Computed values

We ran r2SCAN+rVV10 on a short-circuited Rh(001)/Hf0.5Zr0.5O2(001)/Rh(001) capacitor with the film in the ferroelectric Pca2_1 phase (8 cation planes thick, ordered alloy, fcc Rh strained to fit the film, abrupt single-domain model, polarization counted from cubic fluorite, at the interface that the polarization points away from) (remark: not checked against measurements; the electrode is strained by up to 6.2%; an electrode reconstructed) and found that its number of contacts from film Hf to electrode Rh, normalized by interface area is 11.4 per nm², its length of the shortest contact between hafnium in the film and rhodium in the electrode is 3.00 Å and its mean interfacial bond length between film Hf and electrode Rh is 3.35 Å.